Computed values

| formula | case | method | remark | substrate deformation energy E_def,sub [eV] | adsorbate deformation energy [eV] | interaction energy of adsorbate and substrate frozen in their adsorbed geometries [eV] | nonlocal dispersion contribution to the adsorption energy [eV] |
|---|---|---|---|---|---|---|---|
| Hf(OMe)4 adsorbed on amorphous SiO2 with 2.1 OSiMe3 and 2.1 OH per nm² | coverage 0.69 per nm², intact | r²SCAN+rVV10 | one small patch, and a learned potential made the glass; the surface is metastable, as it has a lower form; at best metastable, as a reacted form is lower in r2SCAN+rVV10 | 0.19 | 0.54 | -1.98 | -0.76 |